Simulation summary

Task: estimate the DFT-HSE06 result for tetragonal ZrCoGa5 (P4/mmm).
Answer: theoretical band gap 0.00 eV

Q: What does SevenNet-0 (machine-learned potential) give for Cs2TlInTe2 (Pm) (1 + 1 superlattice) (remark: doubtful: it relaxed to a cell whose proportions differ from the given one's by over 8%)?
A: The Voigt–Reuss–Hill shear modulus is 5.50 GPa, the E_Hill is 14.14 GPa, the polycrystalline Poisson's ratio ν (Hill average) is 0.286, the isotropic aggregate VP is 1.991 km/s, the transverse wave speed cT in a polycrystalline solid is 1.089 km/s and the elastic Debye temperature θD is 98.04 K.

Q: What does GW (G₀W₀@r²SCAN) give for B3 ZnO (-1.2% [001] uniaxial strain)?
A: The theoretical minimum direct energy gap is 2.285 eV.
Experiment gives unstrained ZnO (zinc blende, F-43m) a band gap of 3.27 eV.

Task: estimate the HLE17 result for rhombohedral ordered CdIn1.5Al0.5O4 (R-3m).
Answer: theoretical band gap 2.22 eV

Q: What does DFT-HSE06 give for tetragonal Sr3BeN2O (P4/mmm)?
A: The formation energy per atom is -1.36 eV atom⁻¹.

Q: What does DFT-r2SCAN give for tetragonal Ru2RhAl3 (P4/mmm)?
A: The density of states within about 0.2 eV of the Fermi energy is 0.574 states/eV per atom.

Task: estimate the r²SCAN+SOC result for tetragonal AlIrZn2 (I-4m2).
Answer: atomic volume 13.7 Å^3/atom

Q: What does DFT-PBEsol give for cubic BaMoO3 (ε_biax = +3.6% in the (001) plane)?
A: The theoretical band gap is 0.00 eV.

Q: What does HISS give for trigonal Co2Zn2Si (P-3m1)?
A: The second-order elastic constant C33 is 269.2 GPa, the second-order elastic constant C44 is 64.85 GPa, the polycrystalline Poisson's ratio ν (Hill average) is 0.327, the isotropic aggregate VP is 5.840 km/s, the transverse wave speed cT in a polycrystalline solid is 2.961 km/s and the elastic Debye temperature θD is 426.0 K.

Q: What does DFT (LDA) give for D022 VAl3 (I4/mmm) (+0.8% [100] uniaxial strain)?
A: The atomic volume is 14.1 Å^3/atom.

Q: What does PBE0+SOC give for tetragonal MgIn2SnAs4 (I-42m) (P = 0.5 GPa)?
A: The theoretical minimum direct energy gap is 1.392 eV.

Q: What does DFT-r2SCAN give for tetragonal ordered LiCaAs0.5P0.5 (P-4m2)?
A: The maximum zone-centre phonon frequency ω_max of the modelled cell is 349.9 1/cm.

Q: What does DFT-r2SCAN give for GaAlBiSb (Cc) (+3% shear strain between [001] and [010])?
A: The average distance from each atom to its closest neighbor is 2.682 Å, the shortest Bi–neighbor distance in the first coordination shell is 2.725 Å and the d_max from Bi to its first coordination shell is 2.765 Å.

Q: What does HISS give for tetragonal Cs2SeCl4Br2 (I4/mmm)?
A: The atomic volume is 33.2 Å^3/atom.

Q: What does HISS give for tetragonal SrRhSn (P4/nmm)?
A: The theoretical band gap is 0.00 eV.

Task: estimate the HSE12 result for monoclinic ScAsO4 (P2_1/c).
Answer: theoretical band gap 4.33 eV

Q: What does DFT-HSE06 give for tetragonal Ta2Pt3 (I4/mmm)?
A: The softest optical mode frequency at q = 0 (negative if unstable) is 37.13 1/cm.

Task: estimate the DFT-r2SCAN result for La2TaVO8 (I-4m2).
Answer: maximum zone-centre phonon frequency ω_max of the modelled cell 908.6 1/cm and E_mix (ref. LaVO4 and LaTaO4, both I41/amd) 2.448 meV per atom

Q: What does BEEF-vdW give for Sr3InO (Pm-3m) (-2% biaxial strain in the (001) plane) (remark: doubtful)?
A: The energy difference ΔE with respect to the unstrained lattice is 3.094 meV per atom.

Q: What does DFT-HSE06 give for tetragonal Ag4In (I4/m)?
A: The density of states within about 0.4 eV of the Fermi energy is 0.246 states/eV per atom.

Task: estimate the WC result for CsBH4 (F-43m).
Answer: atomic volume 15.5 Å^3/atom

Task: estimate the SG4 result for monoclinic CaLaZnTaO6 (Cm).
Answer: mean high-frequency relative permittivity 4.896 and static refractive index n(0) averaged over directions 2.213

Q: What does DFT-HSE06 give for rhombohedral Ga4AlN2As3 (R3m) (ε_biax = -0.5% in the (0001) plane)?
A: The density of states within about 0.2 eV of the Fermi energy is 0.074 states/eV per atom, the energy difference ΔE with respect to the unstrained lattice is 0.524 meV per atom and the direction-averaged in-plane stress σip (positive for tension) is -0.930 GPa.

Q: What does DFT-PBEsol give for trigonal Ca3Cd2Cu2As4 (P-3m1) (ε_biax = -0.75% in the (11-20) plane)?
A: The atomic volume is 20.8 Å^3/atom.

Task: estimate the DFT-PBEsol result for monoclinic ordered Ca2AuAs0.5P0.5 (P2/m) (remark: without LO-TO splitting).
Answer: highest Γ-point phonon frequency 257 1/cm

Task: estimate the PET-MAD-S 1.6+D3(BJ) (machine-learned potential) result for monoclinic AlGaTeSe2 (Cm).
Answer: maximum zone-centre phonon frequency ω_max of the modelled cell 347.5 1/cm

Q: What does DFT-PBEsol give for half-Heusler ZrPdGe?
A: The K0 is 145 GPa.

Q: What does DFT-PBEsol give for NaRhS2 (R-3m)?
A: The formation energy per atom is -0.81 eV atom⁻¹.

Task: estimate the DFT-HSE06 result for RbYSe2 (R-3m).
Answer: theoretical band gap 2.84 eV

Task: estimate the DFT-r2SCAN result for SrRuGe3 (I4mm).
Answer: density of states within about 0.2 eV of the Fermi energy 0.533 states/eV per atom, Drude plasma energy ħω_p averaged over directions 3.928 eV, intraband plasma energy for polarisation parallel to the basal plane 4.006 eV, Drude plasma energy ħω_p along the c axis 3.769 eV, product of resistivity and electron mean free path, averaged over directions 16.53 10⁻¹⁶ Ω m² and ρ0λ within the basal plane 15.85 10⁻¹⁶ Ω m²

Task: estimate the DFT-PBEsol result for tetragonal ordered NbW0.5Mo0.5 (P4mm).
Answer: K0 238 GPa

Q: What does MACE-MPA-0 (machine-learned potential) give for rhombohedral Li2CdSnBr6 (R3) (+1.5% (10-10) biaxial strain, out-of-plane dimension fixed)?
A: The softest optical mode frequency at q = 0 (negative if unstable) is 32.47 1/cm.